1. clean TiN(100), reaction C2H5O* + H2O → EtOH + OH* at a full inhibitor layer of ethanol (bound by EtOH → C2H5O* + ½ H2; 6.7 per nm²), cell footprint 1.78 nm², gas pressure set to 10 Pa: transition-state theory on rev-vdW-DF2//r²SCAN+rVV10 (remark: r2SCAN+rVV10 missed its lab check on layers' densities and losses; the reference surface relaxed to a lower form) log10 of the net rate per site in s⁻¹, ignoring competing reactions (150 °C) 0.6, log10 of the net rate per site in s⁻¹, ignoring competing reactions (250 °C) 1.6, log10 of the net rate per site in s⁻¹, ignoring competing reactions (350 °C) 2.3, log10 of the net rate per site in s⁻¹, ignoring competing reactions (450 °C) 2.7
2. amorphous SiO<sub>2</sub> film surface with an areal OH density of 4.1/nm², reaction [C4H12NSi]* + Mo(PhEt)2 → [C4H12NSi]Mo(PhEt)* + PhEt (Mo(PhEt)2 = bis(ethylbenzene)molybdenum) at a full inhibitor layer of bis(dimethylamino)dimethylsilane (bound by SiMe2(NMe2)2 + H* → SiC4H12N* + C2H7N; 2.1 per nm²), less one molecule per cell,, cell footprint 1.45 nm², gas pressure set to 10 Pa: transition-state theory on rev-vdW-DF2//r²SCAN+rVV10 (remark: not checked against measurements; a lower path may exist; from a constrained structure, not a true saddle; one patch of a glass that a learned potential made; the reference layer relaxed to a lower form; the slab has a lower form; with estimated vibrations) log10 of the net rate per site in s⁻¹, ignoring competing reactions (150 °C) -23.2, log10 of the net rate per site in s⁻¹, ignoring competing reactions (250 °C) -19.1, log10 of the net rate per site in s⁻¹, ignoring competing reactions (350 °C) -16.3
3. bare Ru(0001), reaction Hf(OtBu)4 → C16H35HfO4* + H* (by C-H scission; Hf(OtBu)4 = tetrakis(tert-butoxo)hafnium) at a full inhibitor layer of acetic acid (bound by AcOH → C2H3O2* + ½ H2; 7.6 per nm²), 1.57 nm² cell, gas at 10 Pa: transition-state theory on optB88-vdW//r²SCAN+rVV10 (remark: not checked against measurements; from a constrained structure, not a true saddle; the final products' energy is unknown; the inhibitors move aside, over an unknown barrier; with estimated vibrations) log10 of the net rate per site in s⁻¹, ignoring competing reactions (150 °C) -51.0, log10 of the net rate per site in s⁻¹, ignoring competing reactions (250 °C) -42.4, log10 of the net rate per site in s⁻¹, ignoring competing reactions (350 °C) -36.5
4. amorphous Si3N4 with 4.3 NH2 and 4.3 NH per nm², reaction C6H4N3* + H2 → benzotriazole + H* at a full inhibitor layer of benzotriazole (bound by benzotriazole + NH2* → C6H4N3* + NH3; 3.4 per nm²), 1.16 nm² cell, gas at 10 Pa: transition-state theory on ωB97M-V//r²SCAN+rVV10 (remark: r2SCAN+rVV10 missed its lab check on layers' densities and losses; its edge-sharing tetrahedra may be unusually reactive; one patch of a glass that a learned potential made; the loss may only thin the layer; the slab has a lower form) log10 of the net rate per site in s⁻¹, ignoring competing reactions (150 °C) -27.4, log10 of the net rate per site in s⁻¹, ignoring competing reactions (250 °C) -21.7, log10 of the net rate per site in s⁻¹, ignoring competing reactions (350 °C) -17.9, log10 of the net rate per site in s⁻¹, ignoring competing reactions (450 °C) -15.1
5. amorphous Al<sub>2</sub>O<sub>3</sub> film surface with an areal OH density of 7.2/nm², reaction O-H* + MoCp2H2 → O-MoH2(C5H5)* + CpH (MoCp2H2 = bis(cyclopentadienyl)dihydridomolybdenum), cell footprint 1.11 nm², gas pressure set to 10 Pa: transition-state theory on ωB97M-V//r²SCAN+rVV10 (remark: r2SCAN+rVV10 missed its lab check on sticking probabilities; one patch of a glass that a learned potential made; the slab has a lower form) log10 of the net rate per site in s⁻¹, ignoring competing reactions (150 °C) -11.8, log10 of the net rate per site in s⁻¹, ignoring competing reactions (250 °C) -9.4, log10 of the net rate per site in s⁻¹, ignoring competing reactions (350 °C) -8.0, log10 of the net rate per site in s⁻¹, ignoring competing reactions (450 °C) -7.0
6. W(110) (clean surface), reaction [C5H7O2]* + MoCl5 → Cl* + [C5H7O2]MoCl4* at a full inhibitor layer of acetylacetone (enol) (bound by Hacac → C5H7O2* + ½ H2; 2.7 per nm²), cell footprint 1.48 nm², gas pressure set to 10 Pa: transition-state theory on optB88-vdW//r²SCAN+rVV10 (remark: not checked against measurements; a lower path may exist; from a constrained structure, not a true saddle; other bonds change too; the product can fall back, so it assumes a further step that takes 1 s; the top may be a constrained point on the way into the layer; with estimated vibrations) log10 of the net rate per site in s⁻¹, ignoring competing reactions (250 °C) -0.6, log10 of the net rate per site in s⁻¹, ignoring competing reactions (400 °C) -3.6, log10 of the net rate per site in s⁻¹, ignoring competing reactions (550 °C) -5.5
7. amorphous HfO<sub>2</sub> film surface with an areal OH density of 6.7/nm², reaction O-H* + MoCl5 → O-MoCl4* + HCl at a full inhibitor layer of aniline (bound by aniline + OH* → C6H6N* + H2O; 4.2 per nm²), cell footprint 1.19 nm², gas pressure set to 10 Pa: transition-state theory on optB88-vdW//r²SCAN+rVV10 (remark: not checked against measurements; one patch of a glass that a learned potential made; the adsorbed precursor is ionized, so this holds only at about one per cell; with estimated vibrations) log10 of the net rate per site in s⁻¹, ignoring competing reactions (250 °C) -19.0, log10 of the net rate per site in s⁻¹, ignoring competing reactions (400 °C) -15.2, log10 of the net rate per site in s⁻¹, ignoring competing reactions (550 °C) -12.8